Simulation summary

HSE06 gives Ni2Zn3Zr in P6/mmm a formation energy of -0.3 eV per atom. r²SCAN gives AuBa2Si in R3m a formation energy of -0.6 eV per atom. r²SCAN predicts that Ba4O10Pb3 in I4/mmm has a formation energy of -2.0 eV per atom. rev-vdW-DF2 gives CuS3Si in C2/m (remark: doubtful: it includes the strain energy of another functional's geometry) a formation energy of -0.5 eV per atom. OFR2 predicts that IrMo4Pt3 in Amm2 has a formation energy of -0.4 eV per atom. HSE06 predicts that MoPd2 in Immm (remark: doubtful: it includes the strain energy of another functional's geometry) has a formation energy of -0.1 eV per atom. HSE06 gives Ge4N8SiSn in Pm a formation energy of -0.1 eV per atom. PET-OMAD-S+D3(BJ) (machine-learned potential) predicts that HgGaAlTe3Se in P1 has a formation energy of -0.3 eV per atom. r²SCAN gives MoTaW2 in Immm a formation energy of -0.1 eV per atom. TPSS predicts that CdCsO4RbZn2 in Cm (remark: doubtful: it includes the strain energy of another functional's geometry) has a formation energy of -1.3 eV per atom. GGA-PBEsol predicts that Cu2Pd3V in P4/mmm has a formation energy of -0.2 eV per atom. r²SCAN predicts that BeHgMnSe3 in Imm2 (remark: not the ground state) has a formation energy of -0.6 eV per atom. HSE06 predicts that lithium tetraselenophosphate in P-43m has a formation energy of -0.9 eV per atom. rev-vdW-DF2 gives Rh3SnSr2 in R-3m a formation energy of -0.5 eV per atom. LDA gives K2TaRuO6 in Fm-3m (remark: doubtful: it includes the strain energy of another functional's geometry) a formation energy of -2.3 eV per atom. GGA-PBEsol gives Al2CaTe4 in I422 a formation energy of -0.7 eV per atom.